First-principles data

Task: estimate the r²SCAN result for an O atom (bonded to 2 Ga and 1 Zn; 2.56 Å from the defect) at an O vacancy holding two H (charge 0; as two H on metals; the missing O was bonded to 3 In and 1 Ga; nearest metals Ga at 1.9 Å, In at 2.3 Å, In at 2.4 Å, In at 2.8 Å and In at 3.6 Å) in low-density non-crystalline InGaZnO4 (mass density 5.53 g/cm³) (remark: such values missed their lab check; a learned potential made the glass; includes a lasting rearrangement of the glass).
Answer: quadrupole coupling C_Q of ¹⁷O 5.28 MHz and field-gradient asymmetry η 0.62

Task: estimate the LAK on r2SCAN geometries result for an O atom (bonded to 2 In and 2 Zn; 3.15 Å from the defect) at interstitial H (charge -1; as H on metal; nearest metals Zn at 1.9 Å, In at 2.0 Å, In at 2.2 Å, Zn at 3.2 Å and Ga at 3.3 Å) in amorphous InGaZnO_x (In/Ga/Zn molar ratio 5/1/6) (remark: such values missed their lab check; a learned potential made the glass; usually not the lowest form at this charge).
Answer: quadrupole coupling C_Q of ¹⁷O -1.96 MHz

Task: estimate the HSE06 on r2SCAN geometries result for an O atom (bonded to 1 In, 1 Ga and 2 Zn at 1.86 to 2.19 Å) in amorphous InGaZnO_x (In/Ga/Zn molar ratio 2/1/2) (quenched sample no. 3, free of defects) (remark: such values missed their lab check; a learned potential made the glass).
Answer: quadrupole coupling C_Q of ¹⁷O 2.82 MHz

Q: What does HSE06 on r2SCAN geometries give for an O atom (neighbours Ga at 1.93 Å (which has 3 O), Ga at 1.93 Å (6 O), In at 2.19 Å (6 O); 3.29 Å from the defect) at an O vacancy holding one H (charge -1; as H on metal; the missing O was bonded to 3 In and 1 Ga; nearest metals Ga at 1.7 Å, In at 1.8 Å, In at 2.5 Å, Ga at 3.6 Å and Ga at 3.7 Å) in amorphous indium-gallium oxide (1:1 In:Ga) (remark: such values missed their lab check; a learned potential made the glass; metals trap two of the electrons, and in HSE06 such forms are almost never as stable as charge +1)?
A: The quadrupole coupling C_Q of ¹⁷O is -2.35 MHz and the field-gradient asymmetry η is 0.89.